Computed values

Formula; Space group; System; Method; Remark; Result; expt.
trigonal Ni3Cu2Al(0001) surface; P-3m1; 18.5 Å slab; r2SCAN meta-GGA; -; "⟨d_NN⟩ 2.465 Å; film thickness (nucleus to nucleus) 16.75 Å; separation of the closest pair of atoms 2.446 Å"; -
monoclinic KAuCl2(100) surface; C2/m; 4.1 Å slab; DFT (PBEsol); -; E_vac − E_CBM 2.24 eV; -
Hf3N; R-3c; (11-20) surface, 11.0 Å film; r2SCAN meta-GGA; -; surface formation energy 2.64 J m⁻²; -
monoclinic Cu2CdSnSSe3; Cm; Cl dopant on a Se site (ClSe) (site 2 of 2), 1 out of 12; r2SCAN meta-GGA; -; "lattice constant a 8.132 Å; b 8.166 Å; c lattice constant 7.016 Å; average of the 4 shortest interatomic distances from the doping site 2.659 Å; ΔV/V (per-atom volumes) 0.448 %"; -
monoclinic Mg3PdZn(110) surface; C2/m; 8.7 Å slab; r2SCAN meta-GGA; -; surface formation energy 0.93 J m⁻²; -
cubic Pd3In; Pm-3m; Bi dopant on an In site (BiIn), 1 out of 8; mBEEF; doubtful: it includes the strain energy of another functional's geometry; substitutional energy 0.47 eV; -
monoclinic VW3Rh8; C2/m; -; r2SCAN+SOC; -; DOS near E_F (about ±0.4 eV) 0.808 states/eV per atom; -
monoclinic CaHOAt; C2/m; -; DFT (PBEsol); -; conduction-band effective mass 0.23 m_0; -
orthorhombic Ga2GeO5(001) surface; Cmcm; 14.4 Å slab; HISS; -; E_vac − E_CBM 3.24 eV; -
trigonal BaFeTeO6(11-20) surface; P312; 5.1 Å slab; r2SCAN+rVV10; -; E_vac − E_CBM 5.29 eV; -
trigonal Ba3In2WO9; P-3m1; neutral Ba-site vacancy (VBa) (site 1 of 2), 45-atom supercell, referenced to the pure elements; DFT (PBEsol); -; E_form 8.36 eV; -
orthorhombic Ag4Zn2Al; Cmmm; neutral Zn-site vacancy (VZn), cell size N_atoms = 28; HSE06 hybrid DFT; doubtful; DOS near E_F (about ±0.4 eV) 0.250 states/eV per atom; -
Ba2TiRuO6; P4/mmm; neutral Ti-on-Ru antisite, 40-atom cell, from the pure elements; r2SCAN-L; doubtful: it includes the strain energy of another functional's geometry; E_form -6.66 eV; -
tetragonal YSc2Pt9; P4/mmm; neutral Sc-site vacancy (VSc), 24-atom supercell, referenced to the pure elements; r2SCAN meta-GGA; -; E_form 5.58 eV; -
cubic CaLaAuZn; F-43m; Ag dopant on an Au site (AgAu), 1 out of 8; HISS; -; DOS near E_F (about ±0.4 eV) 0.561 states/eV per atom; -
Ti2WNi; Fm-3m; Zr substituting for Ti, 1 in 16; DFT (PBEsol); -; DOS near E_F (about ±0.4 eV) 0.688 states/eV per atom; -
monoclinic Ti4CoAl3; Cm; -; r2SCAN meta-GGA; -; DOS near E_F (about ±0.4 eV) 0.887 states/eV per atom; -
monoclinic Zr5Ru(100) surface; C2/m; 15.4 Å slab; r2SCAN meta-GGA; -; "⟨d_NN⟩ 2.843 Å; film thickness (nucleus to nucleus) 13.53 Å; separation of the closest pair of atoms 2.691 Å"; -
CsCl-type CoFe; -; -; DFT (PBEsol); -; "DOS near E_F (about ±0.4 eV) 0.869 states/eV per atom; degree of spin polarisation around E_F -64.80 %; maximum spin magnetic moment on a single atom 2.736 Bohr magnetons"; ordered moment = 2.9 μB (for Fe, ordered alloy, neutron diffraction and magnetometer)
tetragonal Y2FeIr4P3; P-4m2; -; HSE12; -; "DOS near E_F (about ±0.4 eV) 0.194 states/eV per atom; degree of spin polarisation around E_F -9.72 %; maximum spin magnetic moment on a single atom 3.224 Bohr magnetons"; -
Cd2SnO4; Pbam; Br substituting for O (4-fold site), 1 in 16; SevenNet-0+D3(BJ) (machine-learned potential); -; substitutional energy 2.54 eV; -
orthorhombic InAl3P2Sb2; Cmm2; -; r2SCAN meta-GGA; -; "calculated width of the largest electronic gap close to E_F 0.867 eV; calculated HOMO-LUMO energy gap ΔE_HL 0.867 eV"; -
tetragonal Ta3Ni2(110) surface; I4/mmm; 6.7 Å slab; r2SCAN meta-GGA; -; surface formation energy 2.64 J m⁻²; -
hexagonal MoNiAs(10-10) surface; P-62m; 20.6 Å slab; r2SCAN meta-GGA; -; surface formation energy 1.80 J m⁻²; -